Computed values

Compound, Case, Theory, Remark, Result
reaction of Ta(CH3)3Cl2 with Si2H6 to form Ta(SiH3)(CH3)3Cl and SiH3Cl in the gas phase, -, transition-state theory with Eckart tunneling on ωB97M-V//ωB97X-D3(BJ), not checked against measurements, log10 of the per-collision reaction probability at 100 °C in the high-pressure limit -31.1; log10 of the per-collision reaction probability at 200 °C in the high-pressure limit -25.9; log10 of the per-collision reaction probability at 300 °C in the high-pressure limit -22.4; log10 of the per-collision reaction probability at 400 °C in the high-pressure limit -20.0
"amorphous Si3N4 film surface with NH2 and NH site densities of 4.3 and 4.3 nm⁻², respectively", "reaction N-H* + PCl3 → N-PCl2* + HCl, A = 1.16 nm², P = 10 Pa", transition-state theory on ωB97M-V//r2SCAN+rVV10, r2SCAN+rVV10 missed its lab check on sticking probabilities; its edge-sharing tetrahedra may be unusually reactive; one patch of a glass that a learned potential made; the slab has a lower form, log10 of the reaction probability per surface collision at 250 °C -1.6
"HfO2 (amorphous, bare surface)", "reaction [C2H6N]* + HfCl4 → Cl* + [C2H6N]HfCl3* at a full inhibitor layer of (dimethylamino)trimethylsilane (bound by SiMe3(NMe2) → SiC3H9* + C2H6N*; 0.8 per nm²), A = 1.19 nm², P = 10 Pa", transition-state theory on rev-vdW-DF2//r2SCAN+rVV10, not checked against measurements; a higher saddle may lie on the way; an upper limit; one patch of a glass that a learned potential made; with estimated vibrations, log10 of the reaction probability per surface collision at 250 °C 0.0
insertion SiH2Cl2(g) + SiCl2(g) → SiH2ClSiCl3(g), -, transition-state theory with Eckart tunneling on ωB97M-V//ωB97X-D3(BJ), this method missed its lab check on rates; may be far slower at low pressure, log10 of the per-collision reaction probability at 100 °C in the high-pressure limit -12.4; log10 of the per-collision reaction probability at 200 °C in the high-pressure limit -10.9; log10 of the per-collision reaction probability at 300 °C in the high-pressure limit -9.9; log10 of the per-collision reaction probability at 400 °C in the high-pressure limit -9.2
gas-phase reaction Hf(CH3)2Cp2 + cyclo[NHSiH2NHSiH2] → Hf(NHSiH2NHSiH2CH3)(CH3)Cp2, second reactant: a molecular model of a silazane ring of two Si; surface modeled: silicon nitride, transition-state theory with Eckart tunneling on ωB97M-V//ωB97X-D3(BJ), not checked against measurements; a structure keeps a stray imaginary mode, log10 of the per-collision reaction probability at 100 °C in the high-pressure limit -14.9; log10 of the per-collision reaction probability at 200 °C in the high-pressure limit -13.4; log10 of the per-collision reaction probability at 300 °C in the high-pressure limit -12.5; log10 of the per-collision reaction probability at 400 °C in the high-pressure limit -11.8
Ru(0001) (clean surface), "reaction SiH2(NEt2)2 → SiH(NEt2)2* + H* (SiH2(NEt2)2 = bis(diethylamino)silane), A = 1.57 nm², P = 10 Pa", transition-state theory on rev-vdW-DF2//r2SCAN+rVV10, this method missed its lab check on sticking probabilities; an upper limit; no saddle was found, log10 of the reaction probability per surface collision at 250 °C 0.0
the gas-phase reaction Si(CH3)3(NHSi(CH3)3) + HOSiH2OSiH2OH → Si(CH3)3(OSiH2OSiH2OH) + Si(CH3)3(NH2), second reactant: a molecular model of a pair of neighbouring silanols; surface modeled: silica, transition-state theory with Eckart tunneling on ωB97M-V//ωB97X-D3(BJ), "not checked against measurements; a proton relay through the neighboring OH wasn't searched, and can be far lower", log10 of the per-collision reaction probability at 100 °C in the high-pressure limit -16.0; log10 of the per-collision reaction probability at 200 °C in the high-pressure limit -14.5; log10 of the per-collision reaction probability at 300 °C in the high-pressure limit -13.5; log10 of the per-collision reaction probability at 400 °C in the high-pressure limit -12.8
gas-phase formation of Nb(OOH)F4 and HF from NbF5 and H2O2 by protonolysis, -, transition-state theory with Eckart tunneling on ωB97M-V//ωB97X-D3(BJ), this method missed its lab check on rates, log10 of the per-collision reaction probability at 100 °C in the high-pressure limit -7.7; log10 of the per-collision reaction probability at 200 °C in the high-pressure limit -7.0; log10 of the per-collision reaction probability at 300 °C in the high-pressure limit -6.6; log10 of the per-collision reaction probability at 400 °C in the high-pressure limit -6.2
the gas-phase reaction SiCl3(CH2CH2CH3) + Si(OH)3(Si(OH)3) → Si(OH)3(SiCl2(CH2CH2CH3)) + SiCl(OH)3, "second reactant: a molecular model of an oxygen vacancy, which is an Si-Si bond; surface modeled: silica", transition-state theory with Eckart tunneling on ωB97M-V//ωB97X-D3(BJ), "not checked against measurements; another of the model's groups binds in the highest saddle, which may lie too low", log10 of the per-collision reaction probability at 100 °C in the high-pressure limit -37.8; log10 of the per-collision reaction probability at 200 °C in the high-pressure limit -31.6; log10 of the per-collision reaction probability at 300 °C in the high-pressure limit -27.5; log10 of the per-collision reaction probability at 400 °C in the high-pressure limit -24.6
amorphous TiO2 surface with an OH density of 4.1 nm⁻², "reaction O-H* + Ti(NMe2)4 → O-Ti(NMe2)3* + HNMe2 (Ti(NMe2)4 = tetrakis(dimethylamido)titanium), A = 1.46 nm², P = 10 Pa", transition-state theory on r2SCAN+rVV10, this method missed its lab check on sticking probabilities; an upper limit; no saddle was found; one patch of a glass that a learned potential made, log10 of the reaction probability per surface collision at 250 °C 0.0
the gas-phase abstraction SiH2Cl2 + H → SiHCl2 + H2, -, transition-state theory with Eckart tunneling on ωB97M-V//ωB97X-D3(BJ), -, log10 of the per-collision reaction probability at 100 °C in the high-pressure limit -3.7; log10 of the per-collision reaction probability at 200 °C in the high-pressure limit -3.2; log10 of the per-collision reaction probability at 300 °C in the high-pressure limit -2.9; log10 of the per-collision reaction probability at 400 °C in the high-pressure limit -2.7
gas-phase reaction MoH2Cp2 + Si(NH2)3 → MoHCp2 + SiH(NH2)3, "second reactant: a molecular model of a K centre, which is a threefold Si with an unpaired electron; surface modeled: silicon nitride", transition-state theory with Eckart tunneling on ωB97M-V//ωB97X-D3(BJ), "not checked against measurements; overstated, as the saddle lies below the reactants", log10 of the per-collision reaction probability at 100 °C in the high-pressure limit 0.0; log10 of the per-collision reaction probability at 200 °C in the high-pressure limit -0.1; log10 of the per-collision reaction probability at 300 °C in the high-pressure limit -0.6; log10 of the per-collision reaction probability at 400 °C in the high-pressure limit -1.3
gas-phase formation of BCl2OOH and HCl from BCl3 and H2O2 by protonolysis, -, transition-state theory with Eckart tunneling on ωB97M-V//ωB97X-D3(BJ), this method missed its lab check on rates, log10 of the per-collision reaction probability at 100 °C in the high-pressure limit -11.4; log10 of the per-collision reaction probability at 200 °C in the high-pressure limit -10.0; log10 of the per-collision reaction probability at 300 °C in the high-pressure limit -9.0; log10 of the per-collision reaction probability at 400 °C in the high-pressure limit -8.3
exchange reaction NbF5(g) + AlH3(g) → NbHF4(g) + AlH2F(g), -, transition-state theory with Eckart tunneling on ωB97M-V//ωB97X-D3(BJ), "not checked against measurements; in ωB97M-V at 300 °C it's limited by collisions, so only an upper bound; overstated, as the saddle lies below the reactants", log10 of the per-collision reaction probability at 100 °C in the high-pressure limit 0.0; log10 of the per-collision reaction probability at 200 °C in the high-pressure limit 0.0; log10 of the per-collision reaction probability at 300 °C in the high-pressure limit 0.0; log10 of the per-collision reaction probability at 400 °C in the high-pressure limit 0.0
exchange reaction GeCl4(g) + Al(C2H5)3(g) → GeCl3CH2CH3(g) + Al(C2H5)2Cl(g), -, transition-state theory with Eckart tunneling on ωB97M-V//ωB97X-D3(BJ), not checked against measurements, log10 of the per-collision reaction probability at 100 °C in the high-pressure limit -12.8; log10 of the per-collision reaction probability at 200 °C in the high-pressure limit -11.4; log10 of the per-collision reaction probability at 300 °C in the high-pressure limit -10.5; log10 of the per-collision reaction probability at 400 °C in the high-pressure limit -9.9
Mo(110) (clean surface), "reaction Mo(C6H6)2 → C12H11Mo* + H* (by C-H scission) at a full inhibitor layer of bis(dimethylamino)dimethylsilane (bound by SiMe2(NMe2)2 → SiC6H17N2* + ½ H2; 2.0 per nm²), A = 1.54 nm², P = 10 Pa", transition-state theory on r2SCAN+rVV10, "not checked against measurements; a structure isn't fully relaxed; an unconfirmed saddle; the inhibitors move aside, over an unknown barrier; with estimated vibrations", log10 of the reaction probability per surface collision at 250 °C -14.1
bare TiN(100), "reaction [C6H6N]* + WCl5 → Cl* + [C6H6N]WCl4 at a full inhibitor layer of aniline (bound by aniline → C6H6N* + ½ H2; 4.5 per nm²), 1.78 nm² cell, gas at 10 Pa", transition-state theory on rev-vdW-DF2//r2SCAN+rVV10, "not checked against measurements; an inhibitor lifts off the surface, over an unknown barrier; from a constrained structure, not a true saddle; with estimated vibrations", log10 of the reaction probability per surface collision at 400 °C 0.0
gas-phase ligand exchange Cu(iPr-amd) + Al(CH3)3 → Cu(CH3) + Al(iPr-amd)(CH3)2, "iPr-amd: N,N'-diisopropylacetamidinate", transition-state theory with Eckart tunneling on ωB97M-V//ωB97X-D3(BJ), "not checked against measurements; in ωB97M-V at 300 °C it's limited by collisions, so only an upper bound; overstated, as the saddle lies below the reactants", log10 of the per-collision reaction probability at 100 °C in the high-pressure limit 0.0; log10 of the per-collision reaction probability at 200 °C in the high-pressure limit 0.0; log10 of the per-collision reaction probability at 300 °C in the high-pressure limit 0.0; log10 of the per-collision reaction probability at 400 °C in the high-pressure limit 0.0
gas-phase reaction MoOF4 + Si(OCH3)(OSiH3)3 → MoO(OSi(OSiH3)3)F3 + CH3F, second reactant: a molecular model of a methoxy group; surface modeled: silica, transition-state theory with Eckart tunneling on ωB97M-V//ωB97X-D3(BJ), not checked against measurements, log10 of the per-collision reaction probability at 100 °C in the high-pressure limit -32.8; log10 of the per-collision reaction probability at 200 °C in the high-pressure limit -27.2; log10 of the per-collision reaction probability at 300 °C in the high-pressure limit -23.5; log10 of the per-collision reaction probability at 400 °C in the high-pressure limit -20.9
"amorphous SiO2 with a methylated surface, used as a model of SiOCH, having 2.8 Si-CH3 and 1.4 OH per square nanometer", "reaction O-H* + Hf(NMe2)4 → O-Hf(NMe2)3* + HNMe2 (Hf(NMe2)4 = tetrakis(dimethylamido)hafnium), A = 1.45 nm², P = 10 Pa", transition-state theory on optB88-vdW//r2SCAN+rVV10, r2SCAN+rVV10 missed its lab check on sticking probabilities; an upper limit; no saddle was found; one patch of a glass that a learned potential made; the slab may have a lower form, log10 of the reaction probability per surface collision at 250 °C 0.0
bare W(110), "reaction Mo(PhEt)2 → C16H19Mo* + H* (by C-H scission; Mo(PhEt)2 = bis(ethylbenzene)molybdenum) at a full inhibitor layer of pyridine (bound by pyridine → C5H4N* + ½ H2; 4.7 per nm²), 1.48 nm² cell, gas at 10 Pa", transition-state theory on r2SCAN+rVV10, "not checked against measurements; a structure isn't fully relaxed; the inhibitors move aside, over an unknown barrier; with estimated vibrations", log10 of the reaction probability per surface collision at 250 °C -16.7
exchange reaction Rh(CH2CHCH2)3(g) + BH3(g) → RhH(CH2CHCH2)2(g) + BH2CH2CHCH2(g), -, transition-state theory with Eckart tunneling on ωB97M-V//ωB97X-D3(BJ), "not checked against measurements; a lower saddle may exist; overstated, as the saddle lies below the reactants", log10 of the per-collision reaction probability at 100 °C in the high-pressure limit -7.0; log10 of the per-collision reaction probability at 200 °C in the high-pressure limit -6.6; log10 of the per-collision reaction probability at 300 °C in the high-pressure limit -6.3; log10 of the per-collision reaction probability at 400 °C in the high-pressure limit -6.1
"AlN(0001) fully covered by NH2 and NH3 in a 3:1 ratio, one per top Al site", "reaction Ru(PhEt)(Et-chd) → Ru(PhEt)* + Et-chd (Ru(PhEt)(Et-chd) = (1-ethyl-1,4-cyclohexadiene)(ethylbenzene)ruthenium), A = 1.00 nm², P = 10 Pa", transition-state theory on optB88-vdW//r2SCAN+rVV10, "r2SCAN+rVV10 missed its lab check on sticking probabilities; a lower path may exist; an upper limit; from a constrained structure, not a true saddle; the polar slab has an unscreened field; with estimated vibrations", log10 of the reaction probability per surface collision at 250 °C -18.2
the gas-phase abstraction Ru(CH2CHCHCH2)(PhEt) + H → Ru(cyclo[C(CH2CH2)CHCHCHCHCH])(CH2CHCHCH2) + H2, PhEt: ethylbenzene, transition-state theory with Eckart tunneling on ωB97M-V//ωB97X-D3(BJ), not checked against measurements, log10 of the per-collision reaction probability at 100 °C in the high-pressure limit -7.9; log10 of the per-collision reaction probability at 200 °C in the high-pressure limit -6.8; log10 of the per-collision reaction probability at 300 °C in the high-pressure limit -6.1; log10 of the per-collision reaction probability at 400 °C in the high-pressure limit -5.5